crystal & symmetry & case & functional & remark & result \\
\hline
monoclinic LiTlOs2O8 & C2/m & - & DFT-r2SCAN & - & spin-wave stiffness 33 meV Å²; A_exch 0.13 pJ/m \\
triclinic Rb2CaPd3F12 & P-1 & - & DFT-r2SCAN & - & first-neighbor distance r(Pd–F) 1.93 angstrom; first-neighbor distance r(Ca–F) 2.19 angstrom; first-neighbor distance r(Rb–F) 2.80 angstrom \\
tetragonal InGaAs2(001) [zincblende (100)] with a chalcopyrite magnesium germanium phosphide (001) overlayer & - & - & r2SCAN+rVV10 & - & ideal work of adhesion 2.07 J m-2 \\
Ba2PtZrO6 & Fm-3m & Nb on Zr's site, in the growth that favours it most & r2SCAN with HSE06 band edges & further charges may be stable & energy of defect formation with the Fermi level at the gap centre 0.52 eV \\
wolframite-type ScNbO4 & P2/c & Mg on Sc's site, in the growth that favours it most & r2SCAN with HSE06 band edges & further charges may be stable & formation energy at the VBM for charge state +2 0.43 eV \\
orthorhombic CsAlGeSe3 & Cmcm & - & r2SCAN+rVV10 shifted to the HSE06 gap & - & optical absorption edge at 10 μm⁻¹ (direct transitions only) 2.03 eV; direct absorption coefficient at 589 nm 14 per μm \\
monoclinic Gd4BC2Br3 & P2_1/m & - & DFT-r2SCAN & - & θCW 79 K \\
monoclinic Fr2Te5 & C2/m & - & r2SCAN+rVV10 shifted to the HSE06 gap & - & direct absorption coefficient at 589 nm 24 per μm \\
monoclinic Cu2ZnSiTe2S2 & C2 & - & DFT-r2SCAN & - & one-dimensional r.m.s. amplitude of vibration of copper atoms at 0 K 0.052 angstrom; one-dimensional r.m.s. amplitude of vibration of zinc atoms at 0 K 0.049 angstrom; one-dimensional r.m.s. amplitude of vibration of silicon atoms at 0 K 0.049 angstrom; one-dimensional r.m.s. amplitude of vibration of tellurium atoms at 0 K 0.038 angstrom; one-dimensional r.m.s. amplitude of vibration of sulfur atoms at 0 K 0.050 angstrom \\
rhombohedral Lu3Mg2MnS8 & R-3m & - & DFT-HSE06 & - & calculated band gap 0.24 eV \\
Y3Pd2 & R-3 & - & DFT-r2SCAN & - & number of electrons outside the atoms per formula unit 0.05 \\
tetragonal Sr2Rh3IrSn4 & P-4m2 & 193Ir Mössbauer spectroscopy & DFT-r2SCAN & - & QS(Ir) 1.11 mm/s; Vzz at the Ir nucleus 7.17 ×10²¹ V/m²; η of the EFG at Ir 0.00 \\
orthorhombic HfGeS4 & Cmc2_1 & - & r2SCAN+rVV10 & - & rms displacement u_rms of S along [100] at T = 298 K 0.090 angstrom; u_rms(S) along b at 298 K 0.106 angstrom; rms displacement of S along c at 298 K 0.100 angstrom \\
RhPtAu2Bi6 & P21/c & - & r2SCAN+rVV10 & - & magnitude of the Au quadrupole coupling constant 89.8 MHz; highest Au NQR frequency 49.9 MHz \\
orthorhombic PtZn2 & Cmcm & - & DFT-r2SCAN & - & Vzz at the Pt nucleus 10.2 ×10²¹ V/m²; η of the EFG at Pt 0.93 \\
monoclinic CaLaO2(O2) & Cm & - & DFT-r2SCAN & - & one-dimensional r.m.s. amplitude of vibration of calcium atoms at 298 K 0.093 angstrom; one-dimensional r.m.s. amplitude of vibration of lanthanum atoms at 298 K 0.080 angstrom; one-dimensional r.m.s. amplitude of vibration of oxygen atoms at 298 K 0.117 angstrom \\